Computed values

Th₂S₂SeH₂, Se-site Te (Te_Se) in a sheet, 1 in 4 by HSE12 -> ionization energy 7.98 eV
SnPb₂S₃, (100)-cut slab, about 8 Å thick ({110} on the underlying cubic axes), with Zn for the outermost Pb by r2SCAN+rVV10 -> ionization energy 5.08 eV